Simulation summary

compound & symmetry & case & method & remark & result \\
\hline
Ti4ZrN5 & I4/m & neutral nitrogen vacancy defect (next to 5 Ti and 1 Zr), 30-atom supercell & DFT-PBEsol & - & average nearest-neighbor outward relaxation at the defect site 0.090 Å; largest displacement of a host atom 0.113 Å \\
Ge2Si & P-1 & Sn substituting for Ge (site 3 of 4), 1 in 16 & optB88-vdW & doubtful & energy of substitution 0.4 eV \\
NiTiSi2 & P4/mmm & - & SCAN & doubtful: it includes the strain energy of another functional's geometry & E_f -0.5 eV per atom \\
Ru2Y5 & C2/c & - & DFT-PBEsol & - & min. internuclear distance 2.708 Å \\
zincblende GaAs & - & phosphorus dopant on an arsenic site, 1-in-16 replacement & DFT-PBE & - & unit-cell parameter a 5.731 Å; ⟨dNN⟩ (dopant site, 4-fold coordination) 2.412 Å; relative change in volume per atom -0.816 % \\
WGeSi & I4mm & - & DFT-PBE & - & bulk modulus K 193 GPa \\
Pt3SnS2Se6 & P3m1 & phosphorus dopant on a selenium site (site 6 of 6), 1-in-24 replacement & r²SCAN+D3(BJ) & - & energy of substitution 0.6 eV \\
W2MoO9 & Cmmm & - & DFT (LDA) & doubtful: it includes the strain energy of another functional's geometry & E_f -2.3 eV per atom \\
galena (PbS) & Fm-3m & (001) surface, 8.9 Å film & DFT-r2SCAN & doubtful: it includes the strain energy of another functional's geometry & surface energy per unit area 0.3 J m⁻² \\
diamond cubic Si & Fd-3m & substitutional phosphorus impurity, 1-in-54 replacement & DFT (LDA) & doubtful: it includes the strain energy of another functional's geometry & energy of substitution 0.1 eV \\
Pt2HfSe2S3Te & Cm & - & PBE+D3(BJ) & - & volume per atom 22 Å³/atom \\
Y3AlN4 & R-3m & (11-20) surface, 8.3 Å film & DFT-PBEsol & - & CBM depth below vacuum 2.5 eV \\